Calculated properties

ωB97X-D3(BJ) run on gaseous MoBr(CO)2⁺, triplet, cation of: bromodicarbonylmolybdenum (remark: a ground state's spin is unsure) finished: stockholder (Hirshfeld) charge on Mo = 0.75 e, stockholder (Hirshfeld) charge on Br = 0.03 e, charge per CO ligand (Hirshfeld) = 0.11 e, Hirshfeld atomic spin population of molybdenum = 1.55, Hirshfeld atomic spin population of bromine = 0.25, Hirshfeld spin per CO = 0.10
harmonic transition-state theory on r2SCAN+rVV10//rev-vdW-DF2 run on the reaction TiCpCl3* + H* → TiCl3* + CpH* on Si-terminated C54-TiSi2(111) (remark: the same calculation in rev-vdW-DF2 missed its lab check on barriers; the path may rise further; only an estimate, as no saddle converged) finished: lg(k_f/s⁻¹) at 200 °C, site-normalised, unit coverages = -10.3, lg(k_f/s⁻¹) at 300 °C, site-normalised, unit coverages = -6.3, lg(k_f/s⁻¹) at 400 °C, site-normalised, unit coverages = -3.5, log10(k_rev/s⁻¹) at 300 °C, per site at unit coverages = -1.5
DFT (r2SCAN) run on amorphous In-Ga mixed oxide with a molar In-to-Ga ratio of 1:5, O atom (bonded to 3 Ga; 2.91 Å from the defect) at an O vacancy (charge +2; the missing O was bonded to 3 Ga; nearest metals Ga at 2.1 Å, Ga at 2.6 Å, Ga at 2.7 Å, Ga at 3.1 Å and Ga at 3.4 Å) (remark: not checked against measurements; a learned potential made the glass; includes a lasting rearrangement of the glass; without the cell's charged background, about 0.2 eV higher per unit of positive charge; with the core hole its sign may differ) finished: O 1s binding energy shift in the initial-state approximation, relative to the O mean in the pristine film = 0.71 eV, initial-state O 1s core-level shift (CLS) from the same atom's binding energy in the pristine structure = 0.52 eV
HISS + one-dimensional multiphonon theory with HSE06 coupling run on β-silicon nitride, H interstitial adjacent to a substitutional P impurity at the Si site, net spin moment: 0 μB for charge 0, 1 μB for charge -1 (remark: it has rearranged away from the named sites; one charge is never the lowest (negative U); from an extrapolated curve; such values missed their lab check badly, and real capture can be far faster) finished: direct multiphonon electron capture cross-section at 300 K, charge state 0 = 2.1e-15 cm²
one-shot HSE06 on r2SCAN+rVV10 orbitals and geometries run on a free-standing (100) film of 6 cation layers cut from polar orthorhombic (Pca21) ZrO2, polar axis c, 1×2 cell, bare, doped with 1 Si for Zr per 51 Å² cell, dopants in the outermost cation layer (remark: not checked against measurements) finished: E_sol (α-cristobalite in, m-ZrO2 out) = -0.036 eV per Si
r2SCAN on r2SCAN+rVV10 geometries run on clean Ru(0001), surface Ru atom (bonded to 9 Ru, and to O of the adsorbate; 0.1 Å above the adsorbate-free surface's top heavy atom; one of 3 alike) beside the adsorbed product of the step OMe* → O* + CH3* (earlier: OMe is adsorbed alone), adsorbate coverage of 0.99 per nm² (remark: the product may have lower forms) finished: ground-state QTAIM charge of Ru = 0.21 e, Ru Bader charge (core-hole state, incl. hole charge) = -0.09 e, full span of initial-state Ru 3d5/2 XPS shifts within the set of like atoms (highest − lowest) = 0.06 eV
DFT (r2SCAN) run on amorphous In-Ga oxide (In:Ga = 2:1), O atom (bonded to 3 In and 1 Ga; 3.15 Å from the defect) at an O vacancy (charge +2; the missing O was bonded to 1 In and 2 Ga; nearest metals Ga at 2.3 Å, Ga at 2.4 Å, In at 2.4 Å, Ga at 3.1 Å and Ga at 3.1 Å) (remark: such values missed their lab check; a learned potential made the glass; the structure isn't a minimum in HSE06; includes a lasting rearrangement of the glass) finished: ¹⁷O NMR quadrupolar coupling parameter C_Q = 2.24 MHz, asymmetry parameter η of the electric field gradient tensor = 0.80
DFT (r2SCAN) run on beta-gallium oxide (space group C2/m), N interstitial, charge state -1, at the O site coordinated by 3 Ga at 1.84–1.94 Å finished: Bader partial charge q on one oxygen atom lying 0.7 Å from the defect center = -0.91 e, Bader partial charge q on one gallium atom lying 2.2 Å from the defect center = 1.83 e, Ga Bader charge (mean of 2 atoms, 2.3 Å from defect centre) = 1.93 e, Ga Bader charge (mean of 2 atoms, 2.5 Å from defect centre) = 1.95 e, O Bader charge (mean of 2 atoms, 2.6 Å from defect centre) = -1.30 e, O Bader charge (mean of 2 atoms, 2.8 Å from defect centre) = -1.29 e
hybrid DFT (HSE06) run on threefold-coordinated C atom with one dangling bond and three Si neighbours, near the interface between SiO2 and the polar (0001) and (000-1) faces of 4H-SiC (model no. 2), depth 1.0 Å in the 4H-SiC, SiO2 on C-face (000-1), interface 2 (remark: one site in one model; one charge is only metastable; this method failed its lab check) finished: fixed-geometry +1 → 0 level above the valence-band edge of 4H-SiC = 0.15 eV, energy gained by relaxing the defect in charge state 0 from the geometry of charge state +1 = 0.41 eV, ΔQ (+1/0) = 1.2 amu^½ Å
HSE06 ΔSCF on r2SCAN+rVV10 geometries run on bare, unpassivated amorphous InGaZnO4, Si atom (in H2ISi; bonded to 2 H and I, and to O of the surface) of reacted SiH2I2 (split into H2ISi (on O) and I (on Zn)), adsorbate coverage of 0.86 per nm² (remark: not checked against measurements; one small patch, and a learned potential made the glass; other products may be lower) finished: Si 2p3/2 core-level shift relative to Si bonded to 2 H and 2 I in gas-phase SiH2I2 = -0.66 eV
r2SCAN+rVV10 run on densified amorphous SiO2, one HCl molecule (remark: not checked against measurements; the glass is a bond-switching model; for the intact gas, which may also react with the glass) finished: insertion energy at the most favorable site (from the gas phase, negative when bound, median across 5 cells) = -0.08 eV, energy of solution from the free gas into the most stable site, zero-point energy included (negative if bound, median of 5 simulation cells) = -0.02 eV
ωB97M-V//ωB97X-D3(BJ) run on gaseous Ru(O2CH)3⁻, anion of: tris(formato)ruthenium finished: multiplicity of the electronic ground state = 1